- gaseous AsBr⁻, anion of: arsenic monobromide: ωB97M-V//ωB97X-D3(BJ) GS spin multiplicity 2
- single-silanol-terminated (101) surface of α-cristobalite SiO<sub>2</sub> with a hydroxyl density of 4.9 nm⁻², etch step (*O)3SiBr + HF(g) + H2O(g) → (*O)2SiBrF + *OH + H2O(g) (HF breaking the Si-O back bond, with H2O as the proton's relay), cell area 1.63 nm²: transition-state theory on r²SCAN+rVV10 (remark: this method missed its lab check on barriers; the products lie above the transition state) common logarithm of the rate coefficient in s⁻¹ for crossing the barrier from the adsorbed state at 25 °C -11.8, common logarithm of the rate coefficient in s⁻¹ for crossing the barrier from the adsorbed state at 250 °C -1.5, common logarithm of the rate coefficient in s⁻¹ for crossing the barrier from the adsorbed state at 600 °C 3.9
- cubic Hf-Sn compound HfSn (space group No. 198), r2SCAN-optimized geometry: PBEsol + Boltzmann transport with a constant mean free path (remark: the same calculation in r2SCAN missed its lab check; the lattice has imaginary phonons at 295 K in one or more functionals) ordinary R<sub>H</sub> (295 K, B → 0) 2.16 ×10⁻¹⁰ m³/C
- gaseous WHCl3, name: trichlorohydridotungsten: ωB97X-D3(BJ) W-H internuclear distance 1.669 Å, W–Cl interatomic distance (central atom to ligand) 2.242 Å, Cl–W–Cl angle 117 °, Cl-W-H bond angle 100 °
- α-Al<sub>2</sub>O<sub>3</sub> (space group No. 167), tungsten at an interstitial site, charge +1, spin 1/2, about Ci symmetry, nucleus: W with 6 O at 2.13 to 2.15 Å and 2 Al at 2.28 Å, part of the defect and with the most spin: HSE06 (remark: transition-metal guests' couplings missed their lab check; the orbital term is left out, and may be large; the isotropic part lacks core polarization; in a test radical the isotropic part was over 25% off the all-electron value) axial hyperfine parameter b for ¹⁸³W (with A∥ = a + 2b) 21.9 MHz
- a single Cu adatom on Ru(0001) with Sb in a quarter of its top layer: RPBE (remark: not checked against measurements; the added element's arrangement is assumed) lowest hopping diffusion barrier 0.493 eV, E<sub>exch</sub>, barrier for swapping with a top-layer atom 0.812 eV
- defect of charge +2 consisting of holes self-trapped as a peroxide in non-crystalline Ga<sub>2</sub>O<sub>3</sub>, on atoms within a few Å of an O site at the top of the valence band, originally bonded to Ga at 1.84 Å, Ga at 1.90 Å, Fermi level at the conduction band minimum, against the perfect film: DD-PBE0 (remark: a learned potential made the glass; not checked against measurements, and a related check on crystals missed; one site in one model; includes a lasting rearrangement of the glass) defect formation energy, q = +2 5.86 eV
- S in fcc Ir (at the Σ3 (111)[1-10] coherent twin STGB), solute coverage 1.3 atoms/nm²: PBEsol (remark: the same calculation in r2SCAN missed its lab check) solute segregation energy from its most stable site in bulk Ir to the most favourable segregation site (negative for exothermic segregation) -0.21 eV
- Ruddlesden-Popper phase Sr<sub>2</sub>TiO<sub>4</sub> with 2 La-for-Sr and 2 Al-for-Ti substitutions per 4 formula units, lowest arrangement found, stress-free, space group Pmma, the ideal Ruddlesden-Popper cell's axes a ≤ b: PBEsol (remark: the same calculation in PBEsol on the r2SCAN+rVV10 structure missed its lab check) high-frequency dielectric constant along a 4.58, ε<sub>∞</sub> (E ∥ b) 4.58, electronic (ion-clamped) permittivity along c 4.58
- bare, unpassivated (-111) surface of the monoclinic polymorph of HfO<sub>2</sub>, surface O atom (bonded to 2 Hf, and to Si of the adsorbate; level with the adsorbate-free surface's top heavy atom) beside intact adsorbed SiCl4, surface coverage 0.76 nm⁻²: r²SCAN on r²SCAN+rVV10 geometries (remark: at best metastable, as a reacted form is lower) ground-state QTAIM charge of O -1.47 e, final-state partial charge on O from Bader analysis, including the charge of the core hole -0.88 e
- aluminum adatom on free-standing single-layer 1T-HfS<sub>2</sub>: HSE06 (remark: a shallow level, mostly set by the cell's size; depends on the cell's size; such values missed their lab check) ε(1+/0) − E<sub>v</sub> 1.90 eV, E<sub>c</sub> − ε(1+/0) 0.29 eV, vacuum-referenced (+1/0) charge transition level -5.16 eV
- amorphous Al<sub>2</sub>O<sub>3</sub> film on amorphous In<sub>3</sub>GaZn<sub>2</sub>O<sub>8</sub>, O vacancy with added 2 H (charge +2; 2.0 Å into the amorphous In3GaZn2O8 from the interface; nearest its centre are H at 1.2 Å, O at 1.2 Å and H at 1.3 Å) in a stack: PBEsol on HSE06 geometries (remark: atoms' shifts narrowly missed their lab check; one small model of the interface; includes a wider rearrangement of the stack; the passivant doesn't stay bonded at the defect) defect-induced initial-state Zn 2p CLS of a single atom at 4.7 Å from the centre of the defect 0.78 eV
- amorphous Si<sub>3</sub>N<sub>4</sub> surface with 4.3 NH<sub>2</sub> nm⁻² and 4.3 NH nm⁻², reaction [C2H3O2]* + Ru(dmbd)(CO)3 → [C2H3O2]Ru(dmbd)(CO)2* + CO (Ru(dmbd)(CO)3 = tricarbonyl(2,3-dimethylbutadiene)ruthenium) at a full inhibitor layer of acetic acid (bound by AcOH + NH2* → C2H3O2* + NH3; 4.3 per nm²), less one molecule per cell,, surface cell area 1.16 nm²: rev-vdW-DF2//r²SCAN+rVV10 (remark: not checked against measurements; its edge-sharing tetrahedra may be unusually reactive; one patch of a glass that a learned potential made; the slab has a lower form) energy of the adsorbed products relative to the separated reactants 0.82 eV, energy of the separated products relative to the separated reactants 1.06 eV
- Mg-substituted Σ5 (310)[001] STGB (Al site) of CsCl-type NiAl, solute coverage 1.29 atoms/nm²: LAK + Landauer transport (remark: the same calculation in r2SCAN missed its lab check on pure metals' clean boundaries; may not be converged) excess specific resistance relative to the clean boundary -0.006 fΩ m², areal resistance 0.589 fΩ m², mean electron reflection probability 37.0 %, area-normalised Landauer conductance, G/A 0.6285 ×10¹⁵ S/m²
- Cl at the coincidence-site interface formed by joining Rh(111) to Ti(0001), substitutional Rh site, distance to interface 0.5 Å, area per solute atom 1.00 nm², surface unit cell ratio 16:13, rotation angle 13.9°, Ti strain 1.6% and 1.6%: r²SCAN (remark: not checked against measurements; an idealized interface, with no sites tried inside the Ti; a lower, rearranged form isn't counted) impurity segregation energy with respect to the substitutional position in bulk Rh (negative = attractive) -0.82 eV
- the reaction cyclo[CH2CHCHCHCHCHCHCH]* → cyclo[CCH2CHCHCHCHCHCH]* + H* on Si-terminated PtSi(011) (axes b < a < c): rev-vdW-DF2 d(C–H) at the transition state for the bond being cleaved 1.50 Å, magnitude of the TS imaginary frequency with the slab atoms held fixed 805 cm^-1, net QTAIM charge on the adsorbate in the transition state -1.04 e, zero-point energy contribution to the forward activation barrier -0.18 eV
- Cu(111) (clean surface), reaction CoCp2 → C10H9Co* + H* (by C-H scission; CoCp2 = bis(cyclopentadienyl)cobalt) at a full inhibitor layer of butanethiol (bound by BuSH → C4H9S* + ½ H2; 6.1 per nm²), less one molecule per cell,, 1.48 nm² supercell, gas pressure 10 Pa: transition-state theory on r²SCAN+rVV10 (remark: not checked against measurements; assumes that the H is carried off; with estimated vibrations) log10 of the net rate per site in s⁻¹ at 150 °C, for this reaction in the absence of competing ones -19.3, log10 of the net rate per site in s⁻¹ at 250 °C, for this reaction in the absence of competing ones -15.8, log10 of the net rate per site in s⁻¹ at 350 °C, for this reaction in the absence of competing ones -13.5
- diamond cubic Si (space group Fd-3m), As on Si's site next to a vacancy of Si, charge 0, spin 1/2, about Cs symmetry, nucleus: Si with 4 Si at 2.36 Å, 5.91 Å from the atom with the most spin: r²SCAN on HSE06 geometries (remark: the isotropic part lacks core polarization) Fermi-contact hyperfine coupling a for silicon-29 -13.1 MHz, axial component b of the ²⁹Si hyperfine tensor (A∥ = a + 2b) -1.93 MHz
- AlN(0001) with three OH and one H<sub>2</sub>O per four outermost Al atoms, one on each, Hf atom (bonded to 4 Cl, and to 3 O of the surface) of intact adsorbed HfCl4, surface coverage 1.00 nm⁻²: r²SCAN ΔSCF on r²SCAN+rVV10 geometries (remark: not checked against measurements; the slab has an unscreened polarization field; the surface is metastable, as it has a lower form; at best metastable, as a reacted form is lower; a bond of the surface opens; less sure for a transition metal in a compound) XPS chemical shift of Hf 4f7/2 vs. Hf bonded to 4 Cl in HfCl<sub>4</sub>(g) -2.39 eV, Hf 4f7/2 initial-state shift vs. Hf bound to 4 Cl in HfCl<sub>4</sub>(g) -1.27 eV, final-state contribution to the Hf 4f7/2 core-level shift relative to Hf bonded to 4 Cl in gas-phase HfCl<sub>4</sub> -1.12 eV
- a-InZnO (In:Zn = 1:1), H atom (of a hydroxyl; nearest O at 0.993 and 1.68 Å; its O has In at 2.15 Å (which has 6 O), In at 2.18 Å (6 O), In at 2.54 Å (6 O)) at interstitial H (charge +1; as a hydroxyl; nearest metals In at 2.6 Å, Zn at 2.6 Å, In at 2.7 Å, In at 2.9 Å and In at 3.0 Å): HSE06 on r²SCAN geometries (remark: such values missed their lab check, which had only other elements; a learned potential made the glass; includes a lasting rearrangement of the glass) ²H C_Q 0.208 MHz, EFG tensor asymmetry 0.05
- perovskite BaTiO3, (001) film at 0% biaxial strain, space group R3m, pseudocubic axes a ≤ b: PBEsol on r²SCAN+rVV10 geometries (remark: not checked against measurements) mean Born dynamical charge of barium in the a direction 2.79 e, ⟨Z*<sub>bb</sub>⟩ of Ba 2.79 e, ⟨Z*<sub>cc</sub>⟩ of Ba 2.80 e, mean Born dynamical charge of titanium in the a direction 6.20 e, ⟨Z*<sub>bb</sub>⟩ of Ti 6.20 e, ⟨Z*<sub>cc</sub>⟩ of Ti 6.20 e
- one added water molecule (whole or as two hydroxyls) in amorphous In-Zn oxide (In:Zn = 1:5), at a site beside a void where it rests at charge 0 as two hydroxyls, with O bonded to Zn at 2.05 Å, Zn at 2.06 Å, Zn at 2.21 Å, and O bonded to Zn at 1.95 Å, Zn at 2.01 Å, Zn at 2.05 Å: HSE06 (relaxed in HSE06) (remark: a learned potential made the glass; not checked against measurements, and a related check on crystals missed; one site in one model; includes a lasting rearrangement of the glass) ΔE(molecule → 2 OH) -0.75 eV
- gas-phase dissociative ionization e⁻ + InBr3(SMe2) → InBr2(SMe2)⁺ + Br + 2 e⁻: r²SCAN-D4//ωB97X-D3(BJ) (remark: not checked against measurements) 0 K thermochemical limit for the reaction 10.10 eV
- gas-phase dissociative electron attachment e⁻ + MoO(OEt) → Mo(OEt) + O⁻: B2GP-PLYP-D3(BJ)//ωB97X-D3(BJ) (remark: not checked against measurements) 0 K thermochemical limit for the reaction 5.59 eV
- CH<sub>2</sub>OH* on Hf/N-terminated HfN(100): rev-vdW-DF2 (remark: this method missed its lab check; the program warned about an electronic state) formation energy w.r.t. CH<sub>4</sub>(g) + H<sub>2</sub>O(g) + H<sub>2</sub>(g) 0.43 eV
- bixbyite In2O3 (space group Ia-3), interstitial Si: HSE06 (remark: this charge state isn't settled) d<sub>min</sub>(Si–O), q = +4 1.61 Å
- amorphous Ga-Zn oxide (Ga:Zn = 2:1), O atom (bonded to 2 Ga; to 2 Ga and 1 Zn without the defect; 2.49 Å from the defect) at an O vacancy holding two H (charge +2; as one H on metal and a hydroxyl; the missing O was bonded to 3 Ga; nearest metals Ga at 1.6 Å, Ga at 2.0 Å, Ga at 2.7 Å, Ga at 3.4 Å and Ga at 3.4 Å): LAK on r²SCAN geometries (remark: such values missed their lab check; a learned potential made the glass; includes a lasting rearrangement of the glass) ¹⁷O NMR quadrupolar coupling parameter C_Q -5.64 MHz
- diffusion of the Al self-interstitial along the metastable form of the coincidence interface of Al3Sc(111) with N-terminated wurtzite AlN(000-1), domain-matched at 4:13 surface unit cells, 13.9° twist, AlN carrying strains of 3.2% and 3.2%: PBEsol (remark: the same calculation in r2SCAN missed its lab check; an idealized interface; the clean interface may be only metastable) defect segregation energy with respect to bulk Al<sub>3</sub>Sc (negative = bound) -3.19 eV
- (111) silicon with a SiO<sub>2</sub> overlayer, Si dangling bond (backed by three Si, a centre of the Pb family) near the interface, 0.9 Å on the Si side of interface 2, E<sub>F</sub> − E<sub>VBM</sub>(Si) = 0, against free H<sub>2</sub> molecules: HSE06 (remark: one site in one model; not checked against measurements) defect formation energy from the H-passivated site, charge state +1 1.09 eV, defect formation energy from the H-passivated site, charge state 0 1.18 eV, defect formation energy from the H-passivated site, charge state -1 2.13 eV
- amorphous Al<sub>2</sub>O<sub>3</sub>/monolayer WSe<sub>2</sub> stack, O atom (bonded to 4 Al at 1.86 to 2.27 Å; 6.1 Å into the amorphous Al2O3 from the interface) in a stack: r²SCAN ΔSCF on HSE06+D3(BJ) geometries (remark: atoms' shifts narrowly missed their lab check; one small model of the interface) O 1s binding energy shift relative to the average inside the amorphous Al<sub>2</sub>O<sub>3</sub> -0.12 eV
- a-InGaZnO<sub>4</sub> (low density, 5.53 g/cc), O atom (neighbours Ga at 1.82 Å (which has 4 O), Ga at 1.86 Å (5 O), Zn at 2.07 Å (5 O)), defect-free, melt-quenched sample 2, broadened by 1 eV, energy scale aligned to the experimental peak of ZnO: r²SCAN with half a core hole (remark: such values missed their lab check; a learned potential made the glass) E<sub>onset</sub> (O K-edge, σ = 0.25 Mb) 532.47 eV, center of mass of the O K-edge XAS spectrum between 528 and 548 eV 539.22 eV, 1st peak energy in O K-XANES (of 2 peaks) 536.5 eV, O K-edge absorption peak energy (2nd of 2 peaks) 542.2 eV
- amorphous In-Ga oxide (In:Ga = 3:1), metal with a share of the trapped electrons at interstitial H (charge -1; with two electrons trapped on metals): HSE06 ΔSCF on r²SCAN geometries (remark: not checked against measurements; a learned potential made the glass; without the cell's charged background, about 0.2 eV higher per unit of positive charge; some sites may ionize in a larger cell; some sites include a lasting rearrangement of the glass; most sites are probably less stable than at charge +1) average Ga 2p binding energy shift for 4 sites occupied by Ga, with respect to the Ga average in the defect-free film -0.31 eV, Ga 2p BE shift vs. the defect-free film's Ga mean (lowest of 4 Ga sites) -0.73 eV, Ga 2p BE shift vs. the defect-free film's Ga mean (highest of 4 sites occupied by Ga) -0.16 eV